Calculated properties

1. reaction Ru(CH2CHCHCH2)(PhEt)* + O* → Ru(cyclo[C(CHCH3)CHCHCHCHCH])(CH2CHCHCH2)* + OH* on Ru(10-11), PhEt: ethylbenzene: harmonic transition-state theory on rev-vdW-DF2 (remark: this method missed its lab check on barriers; the barrier may be far too high, as the path may not begin at the reactant's lowest pose) log10 of the forward rate constant in s⁻¹ at 200 °C, per site at unit coverages -2.2, log10 of the forward rate constant in s⁻¹ at 300 °C, per site at unit coverages 0.4, log10 of the forward rate constant in s⁻¹ at 400 °C, per site at unit coverages 2.2